First-principles data

According to TM, 3R-silver aluminate ((101̄0) in-plane biaxial strain of +0.8%) has an E_strain of 1.710 meV per atom and an average in-plane normal stress (+ tensile, − compressive) of 3.301 GPa.

At the HSE06+D3(BJ) level, VN₂S₆ (space group R3) ((0001) in-plane biaxial strain of +2.25%) shows an atomic volume of 17.0 Å^3/atom.